Simulation summary

Compound; System; Method; Remark; Core-level O 1s binding-energy shift (relative to its element's mean in the defect-free film) [eV]
reduced-density amorphous InGaZnO4 (ρ = 5.53 g cm⁻³); O atom (neighbours Ga at 1.85 Å (which has 4 O), Zn at 1.93 Å (4 O), In at 2.11 Å (5 O), Zn at 2.41 Å (5 O)), defect-free, melt-quenched sample 2; r2SCAN ΔSCF; "not checked against measurements; a learned potential made the glass"; -0.09